Simulation summary

r2SCAN meta-GGA gives YbCdP₂O₇ (space group P1̄) an occupation n_5d per Yb atom of 0.8, an occupied Yb 5d band center relative to the Fermi level of -8.18 eV, an occupation n_4f per Yb atom of 13.7, an occupied Yb 4f band center relative to the Fermi level of -0.26 eV, an occupation n_4d per Cd atom of 10 and an occupied Cd 4d band center relative to the Fermi level of -10.74 eV.
r2SCAN+U+rVV10 predicts that CoPd₂O₆ (space group P3̄1m) has a pressure coefficient of the band gap dE_g/dP of -39.6 meV/GPa, a calculated dE_g/d ln V of 1.83 eV, a calculated V(∂Eg^dir/∂V) of 1.89 eV, a volume scaling exponent of the magnetic moment of 0.44 and a bulk modulus of 46.3 GPa.
r2SCAN meta-GGA predicts that SrAuZn₂In (space group I4mm) has a bare conduction-electron plasma energy Ep of 5.60 eV, a minimum unscreened plasma energy over polarizations of 5.26 eV, a lowest bulk plasmon energy of 10.43 eV, a plasmonic figure of merit −ε′/ε″ at 633 nm of 0.67, a solar absorptance at zero transmittance of 32 % and a VLT (10 nm film) of 26 %.
r2SCAN+rVV10 gives C₆H₇ClO₃ (space group Pnma) an effective mass of holes in the b direction of 3.7 m_e.
r2SCAN meta-GGA gives Nb2Rh9Ga (space group P4/mmm) an average partial charge on niobium by Bader partitioning of 1.51 e, an average partial charge on rhodium by Bader partitioning of -0.41 e and an average partial charge on gallium by Bader partitioning of 0.65 e.
r2SCAN + SOC predicts that Ag₂TaNbO₆ (space group P4/mmm) has a spin splitting of the valence band of 0.00 meV, a spin-splitting parameter α of the valence band of 0.00 eV Å, a SOC-induced conduction-band spin splitting of 0.00 meV and a spin-splitting coefficient αCB of 0.00 eV Å.
r2SCAN meta-GGA gives ZnHfN₂ (space group P3m1) a bulk modulus B0 of 200 GPa.
r2SCAN meta-GGA predicts that Hf₅ZnSb₃ (space group P6₃/mcm) has a modulus of rigidity (G) of 74.4 GPa, an elastic modulus (E) of 187 GPa, a Poisson ratio of 0.26, a density ρ of 12.1 g/cm3, a bulk modulus of 129 GPa and an elastic anisotropy index Aᵁ of 0.16.
r2SCAN+rVV10 predicts that (SCl₃)(AsF₆) (space group P2₁2₁2₁) has an average partial charge on arsenic by Bader partitioning of 3.26 e, an average partial charge on sulfur by Bader partitioning of 1.07 e, an average partial charge on chlorine by Bader partitioning of -0.05 e and an average partial charge on fluorine by Bader partitioning of -0.70 e.
r2SCAN+U predicts that V₂O₃F₃ (space group P1) has a formation enthalpy of -2.66 eV atom⁻¹.
r2SCAN meta-GGA predicts that Sc₆Si₅ (space group Ibam) has an occupation n_3d per Sc atom of 1.9, an occupied Sc 3d band center relative to the Fermi level of -1.76 eV, an occupation n_3p per Si atom of 3.2 and an occupied Si 3p band center relative to the Fermi level of -2.28 eV.
r2SCAN+rVV10 shifted to the HSE06 gap predicts that C13H9Cl2NO3S (space group P-1) has a long-wavelength refractive index of 1.78, a high-frequency dielectric constant of 3.18, an index of refraction n for 589 nm light of 1.83, a long-wavelength birefringence of 0.243, a Δn at 589 nm of 0.276 and a constringence of 25.
r2SCAN meta-GGA predicts that Y₄N₃ (space group I4/mmm) has an occupation n_4d per Y atom of 1.6, an occupied Y 4d band center relative to the Fermi level of -2.87 eV, an occupation n_2p per N atom of 4.2 and an occupied N 2p band center relative to the Fermi level of -3.52 eV.
HSE06 hybrid DFT gives BeMnSe2 (space group I-42d) a calculated electronic band gap of 3.51 eV.
r2SCAN+rVV10 predicts that lithium hexachlorohafnate (Li₂HfCl₆) (space group P3̄1c) has a CBM effective mass of 4.30 m_e.
r2SCAN meta-GGA predicts that Ag₁₅In₄Sb (space group P4/mmm) has a calculated electronic band gap of 0.00 eV.
r2SCAN+rVV10 gives Rb₃Tb₂HoTe₆ (space group C2/m) an effective mass of holes in the b direction of 0.37 m_e, an a-axis hole mass mh,a of 0.37 m_e and an out-of-plane hole effective mass (⊥ ab) of 2.5 m_e.
r2SCAN meta-GGA predicts that YAg₃Ga₃ (space group P2₁/m) has an average partial charge on yttrium by Bader partitioning of 1.64 e, an average partial charge on silver by Bader partitioning of -0.33 e and an average partial charge on gallium by Bader partitioning of -0.22 e.
r2SCAN+U gives MnMoF₆ (space group P1̄) a pressure coefficient of the band gap dE_g/dP of -71.8 meV/GPa, a calculated dE_g/d ln V of 0.92 eV, a calculated V(∂Eg^dir/∂V) of 0.87 eV, a volume scaling exponent of the magnetic moment of 0.01 and a bulk modulus of 12.8 GPa.
r2SCAN meta-GGA gives YRuH5 (space group Immm) an effective mass of holes in the b direction of 0.99 m_e, a c-axis hole mass mh,c of 1.6 m_e and an a-axis hole mass mh,a of 2.5 m_e.
r2SCAN meta-GGA predicts that Zr₂Pt₉Au (space group P4/mmm) has an ε2 at 0.5 eV excluding the intraband (Drude) term of 53, an ε2 at 0.75 eV excluding the intraband (Drude) term of 34, an ε2 at 1 eV excluding the intraband (Drude) term of 29, an ε2 at 1.25 eV excluding the intraband (Drude) term of 23, an ε2 at 1.5 eV excluding the intraband (Drude) term of 31 and an ε2 at 2 eV excluding the intraband (Drude) term of 38.
r2SCAN meta-GGA predicts that Ta₃NiB₃ (space group Cmcm) has an EFG Vzz (Ni) of 3.79 ×10²¹ V/m², an electric field gradient asymmetry η at the nickel nucleus of 0.39, a magnitude of CQ(Ni) of 14.8 MHz and a maximum nickel nuclear quadrupole resonance (NQR) frequency of 7.61 MHz.
r2SCAN+rVV10 gives PaHSeCl (space group R3m) a density of electronic states at εF of 0.43 per eV per atom.
r2SCAN+U predicts that TlSr₄Fe₂O₉ (space group Fmm2) has a dNN(Fe–O) of 1.90 Å, a dNN(Tl–O) of 2.09 Å and a dNN(Sr–O) of 2.50 Å.